DFT results

| Formula | Symmetry | Case | Method | Remark | Isotropic ²⁹Si hyperfine coupling a [MHz] | Axial ²⁹Si hyperfine coupling b (A∥ = a + 2b) [MHz] |
|---|---|---|---|---|---|---|
| beta-silicon nitride | - | V_N-Ti_Si pair, charge -2, spin 1/2, on the N site with 3 Si at a mean 1.74 Å, about Cs symmetry, nucleus: Si with 4 N at 1.67 to 1.75 Å, 3.02 Å from the atom with the most spin | DD-PBE0 on HSE06 geometries | the isotropic part lacks core polarization | -14.0 | -1.13 |
| α-quartz silicon dioxide | - | C_O center, charge +1, spin 1/2, about C1 symmetry, nucleus: Si with 4 O at 1.59 to 1.64 Å, 4.24 Å from the atom with the most spin | PBEsol on HSE06 geometries | this charge is never the stable one; the isotropic part lacks core polarization | -10.7 | -0.88 |
| 4H-silicon carbide | - | Oᵢ-Cᵢ pair, 4H polytype, charge -1, spin 1/2, about Cs symmetry, nucleus: Si with 4 C at 1.83 to 1.89 Å, 2.61 Å from the atom with the most spin, mean of 2 alike | DD-PBE0 on HSE06 geometries | the isotropic part lacks core polarization | -103 | -7.63 |
| diamond cubic silicon | Fd3̄m, No. 227 | Zn_Si-Ge_Si pair, charge 0, spin 1, about Cs symmetry, nucleus: Si with 3 Si at 2.33 to 2.35 Å and 1 Zn at 2.44 Å, 3.92 Å from the atom with the most spin, mean of 2 alike | r²SCAN on HSE06 geometries | the ground state is unsure; the isotropic part lacks core polarization | -37.5 | -12.2 |